First-principles data

compound; symmetry; method; remark; result
orthorhombic BaCaMgBi2; Cmc21, #36; HSE06 with spin–orbit coupling; -; "Seebeck coefficient S of the undoped material at 600 K 7 uV/K; Seebeck coefficient S of the undoped material at 900 K -10 uV/K"
Ge4SeS3; P-1; r²SCAN with spin–orbit coupling; The undoped crystal's own electrons and holes change the coefficient by 10 μV/K or more up to 10¹⁸ per cm³ at 900 K, and the second set's often at heavier doping and lower temperature too. Those values hang on the gap, and on giving electrons and holes the same relaxation time. r2SCAN usually makes a gap too narrow. HSE06 gives these bands a gap of 1.60 eV; Seebeck coefficient S of the undoped material at 600 K along the principal axis of lowest conductivity -347 uV/K